Computed values

AgAlO2 in Pna21, +1.5% uniaxial strain along [010]
functional: DFT-r2SCAN
onset of strong absorption (10 per μm): 4.085 eV
reflectance at 589 nm: 11.43 %
refractive index at 589 nm: 2.014
extinction coefficient at 589 nm: 0.104
refractive index at 193 nm: 2.076
extinction coefficient at 193 nm: 0.538

intermetallic Au2SnBi in Cm, #8
functional: DFT-PBEsol
remark: doubtful
density of states within about 0.4 eV of the Fermi level: 0.381 states/eV per atom

double perovskite LiBa2O6I
functional: BEEF-vdW
volume: 14 Å³/atom

TaWIr6 in P-6m2, +2% biaxial strain in the (0001) plane
functional: DFT-r2SCAN
lattice constant a: 5.651 Å
lattice constant c: 4.373 Å
density: 20.84 g/cm³
mean distance to the nearest neighbour: 2.724 Å
shortest distance from Ta to its first shell of neighbours: 2.748 Å
longest distance from Ta to its first shell of neighbours: 2.826 Å

Ta2RhAuCo2Cd2 in P-4m2, #115, +1% biaxial strain in the (110) plane
functional: DFT-PBEsol
density of states within about 0.4 eV of the Fermi level: 0.623 states/eV per atom
spin polarisation near the Fermi level: 1.31 %
largest spin moment on one atom: 1.039 μB
energy relative to the unstrained cell: 2.918 meV/atom
mean in-plane stress, positive in tension: 3.215 GPa

Ca3HfMn2O9 in P-3m1, on the lattice of Sr3HfMn2O9
functional: rSCAN
calculated smallest direct gap: 2.160 eV

intermetallic BaNiPb3 in I4mm, #107, on the lattice of BaNiSn3
functional: DFT-r2SCAN
density of states within about 0.2 eV of the Fermi level: 0.334 states/eV per atom

intermetallic Ru3PtAl4 in Pmmm, #47
functional: PBEsol+DMFT
largest lasting moment of a d shell in the paramagnet: 0.079 μB
largest instantaneous moment of a d shell: 1.370 μB
mass enhancement of the quasiparticles: 1.137

tantalum hafnium nitride TaHf7N4 in P3m1, #156
functional: MACE-MPA-0 (machine-learned potential)
remark: without LO-TO splitting
highest zone-center phonon: 462 cm-1

intermetallic Rh3Pt4 in Immm, #71, -1.2% uniaxial strain along [001]
functional: DFT-r2SCAN
longest distance from Rh to its first shell of neighbours: 2.758 Å
mean transverse strain: 0.391 %

rhombohedral BiAlO3 in R3c, +1.2% uniaxial strain along [11-20]
functional: MGGAC
calculated band gap: 3.5 eV

ordered Hf0.5Zr0.5O2 in I41/a, #88, -0.5% biaxial strain in the (001) plane
functional: DFT-PBEsol
remark: without LO-TO splitting
highest zone-center phonon: 708 cm-1

Mn2GeCl6 in C2/m, spins parallel
functional: OFR2
magnetic moment: 1.1 μB/atom

ordered Zr0.5Ti0.5O2 in I-4m2, #119
functional: RPA@r2SCAN
formation energy: -3.4 eV/atom
measured: ZrTiO4 (Pbcn): formation enthalpy -2024.1 kJ/mol, or -3.4964 eV/atom (298 K)

TaFeGa5 in P4/mmm
functional: DFT-r2SCAN
reflectance at 589 nm: 50.36 %
refractive index at 589 nm: 3.411
extinction coefficient at 589 nm: 2.834
refractive index at 193 nm: 1.580
extinction coefficient at 193 nm: 3.224

SrNiRuGe2 in I-4m2
functional: SCAN
density of states within about 0.2 eV of the Fermi level: 0.321 states/eV per atom